{"formula": "CdZn3Se2STe", "sg": "Cm", "xc": "DFT (PBEsol)", "volume [Å³ per atom]": 24.2}
{"formula": "SnSiS2Se2", "sg": "C2", "xc": "r2SCAN meta-GGA", "volume [Å³ per atom]": 27.6}
{"formula": "La2IrCuC", "sg": "P4/mmm", "xc": "r²SCAN+rVV10", "volume [Å³ per atom]": 21.6}
{"formula": "SrBaTe2", "sg": "R-3m", "case": "-1.5% uniaxial strain along [11-20]", "xc": "MACE-MPA-0 (machine-learned potential)", "volume [Å³ per atom]": 40.7}